| Compound | Space group | Case | Method | Result |
|---|---|---|---|---|
| SnGe13 | Imm2, #44 | point defect Va_Ge^0 (site 2 of 7), 28 atoms per supercell | GFN1-xTB (tight binding) | density of states N(E) averaged over approximately EF ± 0.4 eV 0.259 states/eV per atom |
| Y2Au3AgGa4 | P-4m2, #115 | point defect Va_Au^0 (5-fold site), 30 atoms per supercell | r²SCAN | density of states N(E) averaged over approximately EF ± 0.4 eV 0.455 states/eV per atom |
| MgPtSi | Pnma, #62 | point defect Al_Si, 1 out of 16 | HSE | density of states N(E) averaged over approximately EF ± 0.4 eV 0.226 states/eV per atom |
| ZrVSe4 | P2/m, #10 | point defect As_Se (next to 1 V and 2 Zr), As doping level: 25% | r²SCAN | density of states N(E) averaged over approximately EF ± 0.4 eV 0.483 states/eV per atom; near-EF spin polarization 44.88 %; total spin moment per cell 0.606 μB; maximum local spin moment 0.983 μB |
| TaV3Mo2Os2 | Pn-3m, #224 | - | r²SCAN | density of states N(E) averaged over approximately EF ± 0.4 eV 0.491 states/eV per atom; ΔH_mix relative to Ta2MoOs (Fm-3m) and V2MoOs (Fm-3m) 43.33 meV per atom |
| L21 NbRu2Al | - | - | HSE12s | density of states N(E) averaged over approximately EF ± 0.4 eV 0.024 states/eV per atom |
| Ba2MgZn3Ga4 | P-4m2, #115 | point defect Va_Zn^0 (5-fold site), 30 atoms per supercell | r2SCAN+SOC | density of states N(E) averaged over approximately EF ± 0.4 eV 0.501 states/eV per atom |
| MgPt2Ga | I4/mmm, #139 | point defect Cd_Mg, 1 out of 8 | r²SCAN | density of states N(E) averaged over approximately EF ± 0.4 eV 0.243 states/eV per atom |